Computed values

HSE06 on r²SCAN geometries predicts that a Zn atom (neighbours O at 1.89, 1.92 and 2.07 Å; H at 1.71 Å; nearest metal Zn at 2.69 Å; 1.71 Å from the defect) at interstitial H (charge 0; as H on metal; nearest metals Zn at 1.7 Å, Zn at 1.8 Å, Zn at 2.1 Å, Zn at 3.0 Å and Zn at 3.1 Å) in amorphous In-Zn oxide (In:Zn = 1:5) (remark: a learned potential made the glass; the structure isn't a minimum in HSE06; the isotropic part lacks core polarization; this form is never the stable one in HSE06) has an isotropic ⁶⁷Zn hyperfine coupling constant of 0.7 MHz, a smallest-magnitude principal value of the ⁶⁷Zn hyperfine tensor of -4.7 MHz, a principal ⁶⁷Zn HFCC (middle in magnitude) of -10.2 MHz and a ⁶⁷Zn HFC tensor principal value of greatest magnitude of 17.0 MHz.

r²SCAN+rVV10 predicts that atomic titanium adsorbed on suspended monolayer 2H-MoS$_{2}$ subjected to 4% equibiaxial tension (remark: such values missed their lab check) has a (2+/+) thermodynamic transition level above the valence band edge of -0.29 eV, a (2+/+) thermodynamic transition level below the conduction band edge of 1.17 eV, a Fermi-level position of the +2/+1 charge-state transition, with the vacuum level as zero of -6.19 eV, a (+/0) thermodynamic transition level above the valence band edge of 0.19 eV, a (+/0) thermodynamic transition level below the conduction band edge of 0.69 eV and a Fermi-level position of the +1/0 charge-state transition, with the vacuum level as zero of -5.71 eV.

HSE06 ΔSCF on r²SCAN+rVV10 geometries predicts that a Zr atom (bonded to 4 F, and to 2 O of the surface) of intact adsorbed ZrF4 on α-cristobalite SiO2(101) with 4.9 single silanols per nm² (coverage 0.61 per nm²) (remark: its lab check passed, but had no case like this; its calibration, in a metal, may not carry over; less sure for a transition metal in a compound) has a Zr 3d5/2 BE (vs. E$_{vac}$ of the adsorbate-free surface, one-point calibration to experiment) of 189.35 eV.

DD-RSH-CAM gives $\mathrm{Ge_{Zr}}$ in monoclinic zirconia a (0/2-) thermodynamic transition level above the valence band edge of 4.49 eV and a (0/2-) thermodynamic transition level below the conduction band edge of 1.80 eV.

HSE gives an O vacancy near the interface of amorphous Al2O3 on amorphous SiO2 (4.4 Å into the amorphous Al2O3 from interface 1, at a site bonded to 3 Al, Fermi level at the VBM of amorphous Al2O3, against O2 molecules) (remark: one site in one model; includes a wider rearrangement of the stack; not checked against measurements) a formation energy for a defect charge of +1 of 2.46 eV.

scalar-relativistic ωB97M-V gives an isolated pair of neutral Sn and Pt atoms (lowest electronic state found, classical scattering by the repulsive part of the potential, by centre-of-mass energy) (remark: not checked against measurements) a momentum-transfer cross section at 100 eV of 5.68 Å², a momentum-transfer cross section at 300 eV of 3.76 Å², a momentum-transfer cross section at 1000 eV of 2.17 Å² and a momentum-transfer cross section at 3000 eV of 1.22 Å².

LDA gives wurtzite AlN with Sc on 33.3% of the cation sites ((0001) film at +1% biaxial strain, one quasi-random Al32Sc16N48 cell) (remark: not checked against measurements) a static relative permittivity ε$_{r}$ normal to c at constant strain of 9.91 and an ε$_{33}$^S (static) of 14.93.

PBE0-D3(BJ)/SMD//B3LYP-D4 predicts that Si–O bond cleavage in Si(OSiH$_{3}$)$_{2}$(OH)-OSiH$_{3}$ (a cluster model of SiO$_{2}$) by H$_{2}$F$_{3}$⁻ in aqueous solution (plus 3 explicit H2O, etchant conc. 1 M, proceeding associatively) (remark: this method missed its lab check) has a Gibbs free energy of activation ΔG‡ at 25 °C for the greatest climb from the reactants or any previously reached minimum of 56.2 kJ mol⁻¹ and a log10 of the pseudo-first-order Eyring rate constant per bond in s⁻¹ at 25 °C and 1 mol/L etchant of 2.9.

RPBE//rev-vdW-DF2 gives the reaction Co(CO)* → Co* + CO* on Co/Si-terminated CoSi(100) precovered with 13.7 Si per nm² (1.17 nm² cell) (remark: an adsorbed state may be short-lived; the barrier may be too high, as the path starts above the reactants' lowest state; the saddle has no imaginary mode on a rigid slab) an activation energy of the reverse reaction from the separately adsorbed products of 0.37 eV.

binary-encounter-Bethe (BEB) theory on Hartree-Fock orbitals with an ωB97M-V threshold predicts that gaseous OiPr (name: isopropoxyl radical) (remark: not checked against measurements) has a σ$_{ion}$ (total, electron impact, 100 eV) of 8.82 Å², a σ$_{ion}$ (total, electron impact, 200 eV) of 7.24 Å², a σ$_{ion}$ (total, electron impact, 500 eV) of 4.35 Å² and a σ$_{ion}$ (total, electron impact, 1000 eV) of 2.66 Å².

ωB97M-V//PBE0-D3(BJ) gives the gas-phase reaction HfCl(NMe2)3 → HfCl(NMe2)2 + NMe2 (remark: not checked against measurements) a bond strength as the dissociation enthalpy at T = 298 K of 402.8 kJ mol⁻¹, a Gibbs free energy of reaction at 298 K and 1 bar of 343 kJ mol⁻¹, a Gibbs free energy of reaction at 500 K and 1 bar of 302 kJ mol⁻¹ and a Gibbs free energy of reaction at 700 K and 1 bar of 262 kJ mol⁻¹.

HSE06 on r²SCAN geometries gives an O atom (neighbours Ga at 1.85 Å (which has 4 O), Zn at 1.97 Å (4 O), In at 2.11 Å (5 O), Zn at 2.46 Å (3 O); 3.19 Å from the defect) at an O vacancy (charge 0; the missing O was bonded to 2 In and 2 Zn; nearest metals Zn at 1.7 Å, Zn at 1.8 Å, In at 2.4 Å, In at 2.7 Å and Zn at 2.7 Å) in non-crystalline In–Ga–Zn oxide with [In]:[Ga]:[Zn] = 5:1:3 (remark: such values missed their lab check; a learned potential made the glass) a C_Q (e²qQ/h) of ¹⁷O of 4.60 MHz and an asymmetry parameter η of the electric field gradient tensor of 0.23.

LAK on r²SCAN geometries gives an H atom (neighbours In at 1.86 Å (which has 4 O); nearest O at 2.43 and 2.69 Å) with the most spin in its sphere at interstitial H (charge 0; as H on metal; nearest metals In at 1.9 Å, Ga at 2.5 Å, In at 3.0 Å, Zn at 3.2 Å and In at 3.3 Å) in non-crystalline In–Ga–Zn oxide with [In]:[Ga]:[Zn] = 2:1:1 (remark: a learned potential made the glass; the structure isn't a minimum in HSE06; this form is never the stable one in HSE06) a s-like net spin within the atom's PAW radius of 0.166 electrons.

RPBE//rev-vdW-DF2 gives the reaction Mo(N(CH3)2)2* → Mo(CH3NCH2)(N(CH3)2)* + H* on Si-terminated hexagonal MoSi2(10-11) (remark: this method puts whole depositions too far uphill) a reaction energy at infinite separation of the adsorbed species of -0.12 eV.

rev-vdW-DF2//r²SCAN+rVV10 gives the etch step *NH + HBr(g) → Br (on 1 Ga) + *NH-H (HBr splitting its H-Br bond) on GaN(10-10) with all outermost Ga and N atoms singly capped by F and H respectively (supercell cross-section 0.99 nm²) (remark: not checked against measurements) a pre-reaction adsorption energy (negative = favorable) of -0.42 eV and a reaction energy ΔE$_{r}$ (product relative to isolated reactants) of 0.93 eV.

r²SCAN gives an O atom (bonded to 3 Ga and 1 Zn; 3.48 Å from the defect) at an O vacancy holding one H (charge -1; as H on metal; the missing O was bonded to 1 In and 2 Ga; nearest metals Ga at 1.5 Å, In at 1.6 Å, Ga at 2.3 Å, Ga at 3.3 Å and Zn at 3.6 Å) in non-crystalline In–Ga–Zn oxide with [In]:[Ga]:[Zn] = 1:4:1 (remark: not checked against measurements; a learned potential made the glass; metals trap two of the electrons, and in HSE06 such forms are almost never as stable as charge +1; without the cell's charged background, about 0.2 eV higher per unit of positive charge; with the core hole its sign may differ) an O 1s binding energy shift in the initial-state approximation, relative to the O mean in the pristine film of 1.20 eV and an O 1s binding energy shift in the initial-state approximation, relative to the same atom without the defect of -0.12 eV.

RPBE predicts that the hop of a host Si atom into an adjacent Si vacancy in hafnium monosilicide (Pnma, #62) (d = 3.63 Å, Δ(x, y, z) = (0.5, 0, -0.22) in fractional coordinates) (remark: not checked against measurements) has a migration barrier of 3.20 eV.

r²SCAN predicts that La$_{3}$Nb$_{2}$N$_{6}$ (I4/mmm, #139) (after r2SCAN structural relaxation) has an areal ballistic conductance for transport normal to the (001) plane of 0.0360 ×10¹⁵ S/m², an areal ballistic conductance for transport normal to the (100) plane of 0.248 ×10¹⁵ S/m², an areal ballistic conductance for transport normal to the (110) plane of 0.265 ×10¹⁵ S/m², an areal ballistic conductance for transport normal to the (101) plane of 0.243 ×10¹⁵ S/m² and an areal ballistic conductance for transport normal to the (111) plane of 0.262 ×10¹⁵ S/m².

DD-PBE0 on HSE06 geometries predicts that $\mathrm{V_{Ga}}$ in zinc-blende gallium arsenide (F-43m, #216) (charge -1, spin 1, about C3v symmetry, nucleus: As with 4 Ga at 2.45 to 2.47 Å, 4.12 Å from the atom with the most spin, mean of 3 alike) (remark: probably depends on the cell's size) has an eQV_zz/h at the ⁷⁵As nucleus of 8.76 MHz and a Voronoi spin population of the atom of 0.030 electrons.

a collision-limit estimate on CCSD(T)//PBE0-D3(BJ) gives the gas-phase reaction ZrCp2Me2 → ZrCp2Me + Me (remark: not checked against measurements) an upper bound on log10(k∞/s⁻¹) at 200 °C of -9.6, an upper bound on log10(k∞/s⁻¹) at 300 °C of -4.6 and an upper bound on log10(k∞/s⁻¹) at 400 °C of -1.2.

PBEsol ΔSCF on r²SCAN+rVV10 geometries predicts that a C atom (bonded to 3 H and 2 Al; one of 2 alike) of gaseous trimethylaluminium dimer (Al2Me6) (isolated molecule) (remark: its lab check passed, but lacked some of these elements) has a C 1s BE (vs. E$_{vac}$, one-point calibration to experiment) of 290.21 eV and an E$_{B}$(C 1s) − E$_{B}$(C 1s of C bonded to 4 H in gas-phase CH$_{4}$) of -0.63 eV.

PBE0-D3(BJ) on r²SCAN+rVV10 geometries predicts that the reaction Si-N + NH3 → Si-NH2 + H-N of one molecule with one Si-N bond in amorphous phase of Si$_{2}$N$_{2}$O (for one 1.87 Å Si–N linkage singled out for a low-lying reaction product, its attacked Si joined to 1 O and 3 N and its outgoing N bridging 3 Si at 89° and 153° to the linkage) (remark: the same calculation in r2SCAN+rVV10 missed its lab check on reaction energies; a learned potential made the glass) has an E(product) − E(empty glass) − E(free molecule) of -1.28 eV.

GGA-PBEsol predicts that rutile-phase TiO$_{2}$ containing 2 Al in place of Ti and 1 vacant O site per 16 formula units (single SQS, zero stress, space group Cm) (remark: not checked against measurements) has a lowest zone-center optical phonon frequency of the 47-atom cell without LO-TO splitting of 63 cm^-1 and a Gamma-point frequency of the top optical branch (47-atom cell, nonanalytic term omitted) of 857 cm^-1.

LAK on r²SCAN geometries gives an O atom (bonded to 1 In and 3 Zn; 3.14 Å from the defect) at interstitial H (charge +1; as a hydroxyl; nearest metals Zn at 2.3 Å, Zn at 2.5 Å, In at 2.6 Å, Zn at 2.9 Å and In at 2.9 Å) in a-In-Zn-O (cation ratio In:Zn = 1:1) (remark: such values missed their lab check; a learned potential made the glass) a C_Q (e²qQ/h) of ¹⁷O of -1.90 MHz.

ωB97M-V//ωB97X-D3(BJ) gives the SiH$_{2}$⁻ + CF$_{3}$ channel of dissociative attachment to SiH$_{2}$(CF$_{3}$) in the gas phase (remark: not checked against measurements) a thermodynamic threshold energy at 0 K of 1.58 eV.

r²SCAN-D4//ωB97X-D3(BJ) predicts that the gas-phase dissociative ionization e⁻ + SnCl3(OH) → SnCl3 + OH⁺ + 2 e⁻ (remark: not checked against measurements) has a thermodynamic threshold energy at 0 K of 16.43 eV.

r²SCAN gives a Ga atom (bonded to 6 O; to 5 O without the defect; 2.49 Å from the defect) at interstitial H (charge -1; as a hydroxyl; nearest metals Ga at 2.4 Å, Ga at 2.5 Å, Zn at 2.5 Å, Zn at 2.7 Å and In at 2.9 Å) in low-density non-crystalline InGaZnO$_{4}$ (mass density 5.53 g/cm³) (remark: such values missed their lab check; a learned potential made the glass; metals trap two of the electrons, and in HSE06 such forms are almost never as stable as charge +1; includes a lasting rearrangement of the glass) a ⁷¹Ga C_Q of 17.4 MHz and an asymmetry parameter η of the electric field gradient tensor of 0.55.

detailed balance with unit sticking on RPBE//rev-vdW-DF2 predicts that N$_{2}$ on β-Mo$_{2}$N(001) with both Mo and N atoms in the terminating layer (remark: the same calculation in rev-vdW-DF2 missed its lab check on binding energies) has a log₁₀ of the desorption rate coefficient in s⁻¹ at 200 °C of 11.4, a log₁₀ of the desorption rate coefficient in s⁻¹ at 300 °C of 12.3 and a log₁₀ of the desorption rate coefficient in s⁻¹ at 400 °C of 12.9.

r²SCAN+rVV10 predicts that the F atom adsorbed on a clean rutile SnO$_{2}$(110) slab (areal density of adsorbates: 0.78 nm⁻²) (remark: the gap nearly closes, so it's sensitive to the cell and method) has a shortest bond length between an F atom of the adsorbate and an Sn atom of the surface of 1.92 angstrom.

LAK on r²SCAN geometries gives a Ga atom (neighbours O at 1.78, 1.82, 1.88 and 1.88 Å; nearest metal Ga at 2.98 Å; 4.59 Å from the defect) at an O vacancy (charge +1; the missing O was bonded to 2 Ga and 1 Zn; nearest metals Ga at 1.9 Å, Ga at 1.9 Å, Zn at 2.6 Å, Ga at 3.1 Å and Ga at 3.3 Å) in a-Ga-Zn-O (cation ratio Ga:Zn = 5:1) (remark: not checked against measurements; a learned potential made the glass; the isotropic part lacks core polarization; this form is never the stable one in HSE06) a ⁶⁹Ga isotropic hyperfine coupling constant of 54.9 MHz, a smallest-magnitude principal value of the ⁶⁹Ga hyperfine tensor of 50.9 MHz, a ⁶⁹Ga hyperfine coupling A$_{yy}$ (intermediate-magnitude principal value) of 51.5 MHz and a largest-magnitude principal value of the ⁶⁹Ga hyperfine tensor of 62.2 MHz.

harmonic transition-state theory on rev-vdW-DF2 gives Mo(C$_{2}$H$_{5}$)F$_{4}$(a) → Mo(C$_{2}$H$_{4}$)F$_{4}$(a) + H(a) on the Mo(110) facet (remark: this method missed its lab check on barriers) a log10 of the rate constant of the forward reaction in s⁻¹ at 200 °C of 8.9, a log10 of the rate constant of the forward reaction in s⁻¹ at 300 °C of 9.6, a log10 of the rate constant of the forward reaction in s⁻¹ at 400 °C of 10.1 and a base-10 logarithm of the per-site reverse rate constant in s⁻¹ at 300 °C and unit coverages of 2.0.

HSE predicts that an As dangling bond (backed by one As, one Ga and one In) near the interface of Al2O3 on As-terminated In0.5Ga0.5As(001) (1.4 Å into the In0.5Ga0.5As from interface 2, the lower As-terminated (001) face of In0.5Ga0.5As against Al2O3, total charge 0, reaction: As• + NH3 → As-NH2 + H) (remark: one path at one site in one model; the bonds that change differ from those named; the released atom ends up bonded, not free; the products have a lower arrangement; not checked against measurements) has a back-reaction barrier, E$_{b}$,rev of 0.48 eV and a ΔE = E$_{final}$ − E$_{initial}$ of 0.48 eV.